With optB88-vdW//rev-vdW-DF2, we obtain for the step in which adsorbed C2H2 and adsorbed O react to give adsorbed CHC and adsorbed OH on Ir(100) (remark: the same calculation in rev-vdW-DF2 missed its lab check) an activation barrier with respect to the separately adsorbed reactants of 1.37 eV. With r²SCAN+rVV10 on rev-vdW-DF2 geometries, we obtain for an ordered monolayer of the phosphonic acid C12H24F3O3P (R-PO(OH)2 → RPO3H* + ½ H2, R = 12,12,12-trifluorododecyl) on (111) face of bare silver (molecules packed at 3.97 per nm², 2 to a cell) (remark: this kind of calculation missed its lab check; such changes were mostly too negative) a Φ_coated − Φ_uncoated of 0.69 eV. Calculations on InGaZnO4 (R3m) containing 1.4×10²¹ cm⁻³ of Sc_In defects (11.1% of In sites) (Ga/Zn layer-ordered crystal, periodic neutral dopants, pristine r2SCAN cell, no SOC) with HSE06 on r²SCAN geometries (remark: this method missed its lab check) yield a theoretical change in E_g with doping (host-like valence edge to host-like conduction edge) of 0.124 eV. Calculations on an O atom (bonded to 1 In and 2 Ga; 3.75 Å from the defect) at an O vacancy (charge 0; the missing O was bonded to 1 In and 2 Ga; nearest metals Ga at 1.3 Å, Ga at 1.8 Å, In at 2.4 Å, Ga at 3.3 Å and Ga at 3.6 Å) in a-InGaO (In:Ga = 1:5) with LAK on r²SCAN geometries (remark: such values missed their lab check; a learned potential made the glass) yield a ¹⁷O C_Q of 4.20 MHz.